Q: What does r2SCAN+D3(BJ) give for 2H delafossite AlCuO2?
A: The CBM effective mass is 0.71 mₑ.

Task: estimate the r2SCAN+rVV10 result for I6Se2Sn5 (C2/m, #12) (in the unit cell of Pb5Se2I6).
Answer: mean nearest-neighbour distance 3.000 angstrom and avg. 1NN shell distance (Sn site) 2.975 angstrom

Task: estimate the r2SCAN meta-GGA result for FeTl3 (P4_2/mnm, #136).
Answer: magnetization M 0.66 Bohr magnetons per atom

Task: estimate the MACE-MPA-0 (machine-learned potential) result for Mn4Rh4CuIr3Si4 (P-43m) (remark: without LO-TO splitting).
Answer: highest optical phonon frequency at Γ 341 cm⁻¹

Task: estimate the rev-vdW-DF2 result for Pt2Se8SnZr (P1, #1) (ε_biax = -2% in the (001) plane).
Answer: strain energy Es 5.439 meV/atom and ⟨σ∥⟩ (tension positive) -1.778 GPa

Q: What does WC give for AgSc2CSn (P4/mmm)?
A: The calculated band gap is 0.00 eV.

Q: What does GGA-PBEsol give for As3Cu4K (P4/mmm, #123)?
A: The heat of formation is -0.08 eV/atom.

Task: estimate the rev-vdW-DF2 result for HfMoPtS6 (P3m1, #156).
Answer: density of states within about 0.2 eV of the Fermi energy 0.191 states/eV per atom

Task: estimate the GGA-PBEsol result for W2Ru5Ni (Amm2) (+2% biaxial strain in the (001) plane, other dimensions held) (remark: doubtful: the average over energy may be far from the value at the Fermi level itself, and can even change the other way).
Answer: density of states within about 0.2 eV of the Fermi energy 0.734 states/eV per atom

Task: estimate the PET-MAD-S 1.6+D3(BJ) (machine-learned potential) result for C12H4I4O2S4 (P-1) (at 3 GPa).
Answer: lowest optical-branch frequency at the BZ center (negative for an imaginary mode) 49.70 cm⁻¹

Q: What does rev-vdW-DF2 give for LiFeI4 (P2/m) (no spin)?
A: The mean atomic volume is 29.4 A^3/atom.

Task: estimate the PET-MAD-S 1.6+D3(BJ) (machine-learned potential) result for PbCd4Se5 (Imm2) (-1.5% uniaxial strain along [001]).
Answer: strain energy Es 0.229 meV/atom and uniaxial normal stress (compression negative) -0.161 GPa

Q: What does PBE0-1/3 give for GaInPSb (P222_1, #17)?
A: The calculated band gap is 1.54 eV.

Q: What does optB86b-vdW give for rhombohedral Cr2Se3 (ε_biax = -3% in the (0001) plane)?
A: The magnetization M is 1.19 Bohr magnetons per atom.

Task: estimate the PBEsol+D3 result for LuNaTe2 (P-6m2, #187) (remark: doubtful: it includes the strain energy of another functional's geometry).
Answer: energy per atom referenced to the P63/mmc atomic arrangement 243.2 meV/atom

Q: What does GGA-PBEsol give for Sr2Sb2O7 (C2/m)?
A: The heat of formation is -2.04 eV/atom.